DFT results

According to r2SCAN+U, CoICl (space group Pna21) has an average volume per atom of 33.8 Å^3/atom.

According to GGA-PBE, YTi2VGe (space group P4/nmm) has a largest atomic magnetic moment of 0.13 μ_B, a μ0M of 0.05 T, an abs((N_↑ − N_↓)/(N_↑ + N_↓)) at EF of 20 % and an E(lowest non-FM order) − E(FM) of 16 meV per magnetic atom.

At the r2SCAN+rVV10 level, AgBe2AlTe4 (space group I-4) shows a ρ_calc of 5.30 g/cm3, an energy above the convex hull of competing phases of 31 meV atom⁻¹ and a cohesive energy of 3.49 eV atom⁻¹.

According to r2SCAN+rVV10, TlBi2InTe4 (space group R-3m) has a calculated electronic band gap of 0.10 eV.

According to r²SCAN, MnFeO3 (space group Cm) has a ρ_calc of 4.04 g/cm3, an energy above the convex hull of competing phases of 90 meV atom⁻¹ and a cohesive energy of 5.07 eV atom⁻¹. In experiments on MnFeO3 (bixbyite, Ia-3), the density is 5.032 g/cm³ (X-ray).

According to LDA against the same mixture, perovskite-type ScRh3B (compare: mixture) has an E(compound) − E(competing-phase mixture) in DFT-LDA of -14 meV atom⁻¹.

At the r2SCAN+rVV10 level, LiCo2InS4 (space group P-3m1) shows a ρ_calc of 4.15 g/cm3, an energy above the convex hull of competing phases of 56 meV atom⁻¹ and a cohesive energy of 4.07 eV atom⁻¹.

At the GGA-PBE level, YScSb (space group P4/nmm) shows a formation energy from the elements of -0.89 eV atom⁻¹.

At the GGA-PBE level, GdZn2 (space group Imma) shows a ρ_calc of 7.73 g/cm3, an energy above the convex hull of competing phases of -35 meV atom⁻¹, a cohesive energy of 2.36 eV atom⁻¹ and a DOS(EF) of 0.91 per eV per atom.

At the GGA-PBE level, YF3 (yttrium(III) fluoride) (space group Cmcm) shows a ρ_calc of 4.89 g/cm3 and a cohesive energy of 6.00 eV atom⁻¹. In experiments on YF3 (Pnma), the density is 5.07 g/cm³ and the cohesive energy is 6.14 eV per atom (heats of formation).

According to HSE, SrWO4 (strontium tungsten oxide) (space group I41/amd) has a calculated minimum direct band gap of 6.15 eV.

At the HSE level, AlN (aluminium nitride) shows a total magnetic moment per atom of 0.00 μB per atom.